* orthorhombic AgPd$_3$Te$_2$Zn$_2$ (Pmma, no. 51): r2SCAN+rVV10 calculated density 9.37 g/cm3, energy relative to competing phases 156 meV/atom, cohesion energy 3.39 eV/atom, total density of states (TDOS) at E$_F$ 0.38 per eV per atom
* tetragonal H$_8$IrLi (I-4, no. 82): r2SCAN meta-GGA computed minimum vertical gap between the valence and conduction bands 5.66 eV
* orthorhombic CaF$_3$Li (Pnma, no. 62): r2SCAN meta-GGA formation enthalpy -3.78 eV/atom
* rhombohedral CLu$_2$ (R-3m, no. 166): r2SCAN+rVV10 largest atomic magnetic moment 0.01 μ_B, saturation magnetization 0.03 T, absolute value of the spin polarization at E$_F$ 35 %, energy by which FM order is favored over the best competing order 4 meV per magnetic atom
* LiCu3TiS4 (P-43m): r2SCAN meta-GGA calculated density 3.78 g/cm3, energy relative to competing phases -38 meV/atom, cohesion energy 4.28 eV/atom
* rhombohedral Ba$_3$CdO$_{12}$Zr$_4$ (R3, no. 146): r2SCAN meta-GGA mean atomic volume 14.4 Å³ per atom
* orthorhombic BaCo$_2$O$_4$ (Ama2, no. 40): r2SCAN+U formation enthalpy -1.72 eV/atom
* cubic potassium hexafluorotantalate (KTaF$_6$) (Fm-3m, no. 225): DFT (PBE) magnetic moment per atom 0.00 μB per atom